DFT results

Si0.5Ge0.5(100), with OH on each dimer's Si and H on its Ge, on alternate sides of the row, S atom (in F4S, which has no bond to the surface; bonded to 4 F) of reacted SF6 (split into F4S (with no bond to the surface) and 2 × F (on Si)), coverage 0.82 per nm² / r²SCAN+rVV10 (remark: one random arrangement of the alloy; other products may be lower) / min. S-F bond distance 1.56 Å / distance from S to its farthest bonded F neighbor 1.75 Å / height above the topmost non-hydrogen atom of the adsorbate-free surface 1.6 Å